DFT results

- isolated slab with 6 metal-atom layers built from bulk P21/c ZrO<sub>2</sub> in the (010) orientation, 2 F in place of one O, substitution density 2 per 27 Å² on each surface: HSE06 on r²SCAN+rVV10 geometries (remark: not checked against measurements; the k-mesh can miss a band edge) electron affinity E<sub>vac</sub> − E<sub>C</sub> (bulk E<sub>C</sub>, avg. of both faces) 4.65 eV
- acac ligand loss from Al(acac)* to give Al* + acac* on Mo(111), acac: acetylacetonate: RPBE//rev-vdW-DF2 (remark: this method puts whole depositions too far uphill) reaction energy relative to isolated adsorbed species, without coadsorbate interactions -0.07 eV
- gaseous Co(NMe2), name: (dimethylamido)cobalt: ωB97M-V without VV10//ωB97X-D3(BJ) (remark: a ground state's spin is unsure; spin-contaminated) magnitude of the dipole moment 2.10 D
- clean Si0.5Ge0.5(001)-2×1, band of the bend of SiH bonded to two Ge and Si (2 modes per cell) at the reacting site after the step GeH4(g) → GeH3* + H* (at the two atoms of one dimer (bare Si and bare Si)), 2.5 nm² surface cell: rev-vdW-DF2 (remark: not checked against measurements; the product may have lower forms) infrared band strength per cell for out-of-plane polarisation 0.6 km/mol
- the gas-phase addition MoO2Cl2 + HCl → MoO(OH)Cl3: r²SCAN-D4//ωB97X-D3(BJ) (remark: not checked against measurements) 298 K reaction enthalpy -2.9 kJ mol⁻¹
- sulfur–tungsten neutral-atom pair in isolation, collision: head-on, energy: CM frame, electronic state: lowest found: scalar-relativistic ωB97M-V (remark: not checked against measurements) internuclear separation at closest approach for E = 1000 eV 0.580 angstrom, internuclear separation at closest approach for E = 3000 eV 0.4101 angstrom
- hydrogen-covered silicon (110) surface, reaction GeH2(g) + H* → GeH3* (insertion in a surface bond) at a surface Si atom, 1.25 nm² supercell: transition-state theory on ωB97M-V//r²SCAN+rVV10 (remark: not checked against measurements) log10 of the number of barrier crossings per second per free site from the gas at 1 Torr, 400 °C 4.6, log10 of the number of barrier crossings per second per free site from the gas at 1 Torr, 600 °C 4.2, log10 of the number of barrier crossings per second per free site from the gas at 1 Torr, 800 °C 4.0, log10 of the number of barrier crossings per second per free site from the gas at 1 Torr, 1000 °C 3.8, log10[k(400 °C)/s⁻¹], starting from the adsorbed state 10.8, log10[k(600 °C)/s⁻¹], starting from the adsorbed state 11.2
- gas-phase dissociative ionization e⁻ + ZrCl4(SMe2) → ZrCl4⁺ + Me2S + 2 e⁻: B2GP-PLYP-D3(BJ)//ωB97X-D3(BJ) (remark: not checked against measurements) thermodynamic threshold (T = 0 K) 12.17 eV